trigonal CoRh7Ru6 (space group P3m1) (+1% (0001) biaxial strain) was studied in MACE-MPA-0 (machine-learned potential), where its E(ε) − E(0) equals 5.371 meV/atom and its average in-plane stress (tensile positive) equals 6.076 GPa.
trigonal GaInN2 (space group P3m1) (-1% axial strain in the [11-20] direction) was studied in PBEsol+D3(BJ), where its E(ε) − E(0) equals 0.917 meV/atom and its applied uniaxial stress (σ > 0 for tension) equals -1.984 GPa.
ScGaN2 (space group C2/m) (+2% biaxial strain in the (001) plane) was studied in PET-MAD-S 1.6 (machine-learned potential), where its E(ε) − E(0) equals 10.10 meV/atom and its average in-plane stress (tensile positive) equals 7.400 GPa.
tetragonal NbP (space group I41md) (-1.5% (100) biaxial strain) was studied in PET-MAD-S 1.6+D3(BJ) (machine-learned potential), where its E(ε) − E(0) equals 6.471 meV/atom and its average in-plane stress (tensile positive) equals -4.484 GPa.
Within PBE+D4, tetradymite-type Sb2SeTe2 (+2.25% axial strain in the [11-20] direction) is found to have an E(ε) − E(0) of 2.781 meV/atom and an applied uniaxial stress (σ > 0 for tension) of 1.296 GPa.
Within SevenNet-l3i5 (machine-learned potential), rhombohedral Al3As3Ga2Sb2 (space group R3m) (+3% (11-20) biaxial strain, out-of-plane dimension fixed) is found to have an E(ε) − E(0) of 17.64 meV/atom and an average in-plane stress (tensile positive) of 3.323 GPa.
Within SevenNet-0 (machine-learned potential), orthorhombic Si4TaTi2V (space group Pmm2) (+1.5% (001) biaxial strain, out-of-plane dimension fixed) (remark: doubtful: it relaxed to a cell whose proportions differ from the given one's by over 8%) is found to have an E(ε) − E(0) of 9.331 meV/atom and an average in-plane stress (tensile positive) of 6.130 GPa.
Within CHGNet 0.3.0 (machine-learned potential), monoclinic Ge2NiPt (space group P21/c) (-3.6% axial strain in the [001] direction) is found to have an E(ε) − E(0) of 4.801 meV/atom and an applied uniaxial stress (σ > 0 for tension) of -2.612 GPa.
Within PET-OMat-S (machine-learned potential), rhombohedral O8Si3Ti (space group R3m) (-1.5% axial strain in the [1-100] direction) is found to have an E(ε) − E(0) of -8.913 meV/atom and an applied uniaxial stress (σ > 0 for tension) of 0.630 GPa.
tetragonal AsLu2O8P (space group I-4m2) (-0.8% (100) biaxial strain) was studied in PBEsol, where its E(ε) − E(0) equals 2.110 meV/atom and its average in-plane stress (tensile positive) equals -3.265 GPa.
cubic O3SrTi (space group Pm-3m) (-2% axial strain in the [110] direction) was studied in rigid-ion Morse (force field), where its E(ε) − E(0) equals 4.010 meV/atom and its applied uniaxial stress (σ > 0 for tension) equals -5.391 GPa.
Within PBEsol, orthorhombic As6Ga5In (space group Pmm2) (under +6.75% shear between [001] and [100]) is found to have an E(ε) − E(0) of 16.56 meV/atom and a shear stress component of 3.325 GPa.
Within PET-OMat-S+D3(BJ) (machine-learned potential), GeSi2N4 (space group P21/m) (-0.8% uniaxial strain along [010]) is found to have an E(ε) − E(0) of 1.003 meV/atom and an applied uniaxial stress (σ > 0 for tension) of -3.609 GPa.
Within PET-OMAD-S (machine-learned potential), rhombohedral Ge3N8Si3 (space group R3) (-3.6% (0001) biaxial strain, out-of-plane dimension fixed) is found to have an E(ε) − E(0) of 49.09 meV/atom and an average in-plane stress (tensile positive) of -22.33 GPa.
wurtzite AlN (space group P63mc) (+3.6% (0001) biaxial strain, out-of-plane dimension fixed) was studied in PET-MAD-S 1.6 (machine-learned potential), where its E(ε) − E(0) equals 38.35 meV/atom and its average in-plane stress (tensile positive) equals 15.25 GPa.
Within PET-OMAD-S (machine-learned potential), cubic Ba2O6TeZn (space group Fm-3m) (-2% (001) biaxial strain) is found to have an E(ε) − E(0) of 6.668 meV/atom and an average in-plane stress (tensile positive) of -4.112 GPa.